Computed values

Task: estimate the LDA result for 1T-vanadium disulfide (under uniaxial strain of +2.4% in the [11$\bar{2}$0] direction) (remark: doubtful).
Answer: energy relative to the unstrained structure 5.367 meV per atom and uniaxial stress (+ tensile, − compressive) 4.482 GPa

Q: What does PET-OMAD-S (machine-learned potential) give for Ga$_{6}$As$_{5}$N (P31m, trigonal)?
A: The longitudinal wave velocity of the polycrystalline aggregate is 4.854 km/s, the shear sound speed (polycrystalline) is 2.717 km/s and the Debye temperature Θ$_{D}$ from the average sound velocity is 330.1 K.

Measurements on Y2O3 (Ia-3) find a static permittivity of 15 (gate dielectric).
Task: estimate the PBEsol result for monoclinic yttria (shear strain of +3.38% between the [100] and [010] directions).
Answer: total (electronic + ionic) dielectric constant 22

Q: What does r2SCAN give for Zr$_{3}$MoSi$_{2}$ (Fmm2, orthorhombic)?
A: The average volume per atom is 18 A^3/atom.